hydroxylated α-cristobalite SiO2(101) (single silanols, 4.9 OH/nm²), band of the C-H stretch of CH2 bonded to C and N (the higher in wavenumber of 2 such; one mode per cell) at the reacting site after the step O-H* + SiMe3(NEt2) → O-SiMe2(NEt2)* + CH4, simulation cell of 1.6 nm² / rev-vdW-DF2 (remark: not checked against measurements; the product may have lower forms) / integrated IR absorption intensity per cell, polarised along the surface normal 1.5 km/mol